Computed values

At the RPBE ΔSCF on r²SCAN+rVV10 geometries level, a surface Mo atom (bonded to 2 O and 10 Mo, and to I of the adsorbate; 1.2 Å below the adsorbate-free surface's top heavy atom; one of 2 alike) beside intact adsorbed HfI4 on Mo(110) surface with a 1/2 ML (2×1) oxygen overlayer in threefold sites (0.89 nm⁻² coverage) (remark: its lab check passed, but had no case like this) shows a core-level Mo 3d5/2 binding energy (from the Fermi level, calibrated to one measured line) of 228.14 eV and a core-level Mo 3d5/2 binding-energy shift (relative to the substrate's own line) of 0.24 eV.